Simulation summary

[HSE06] Ca5VO6 (space group C2/m), -1% uniaxial strain along [010] (remark: not the ground state): wavenumber of the lowest-lying optical phonon at the Brillouin zone centre (negative if imaginary) = 184.8 cm^-1